hybrid DFT (HSE06) gives ordinary Si–Si bond in the vicinity of the Si(001)/Si4O5N2 interface (1.0 Å into the Si from interface 1, total charge 0, reaction: Si-Si + H2S → Si-SH + H-Si) (remark: one path at one site in one model; not checked against measurements) an IS energy referenced to the separated reactants, neutral site and gas-phase H2S of 0.18 eV, a transition-state energy, E_TS, with the bare neutral site and H2S in the gas phase as the energy zero of 1.97 eV and an E_FS − E(site⁰) − E(H2S, gas) of 0.88 eV.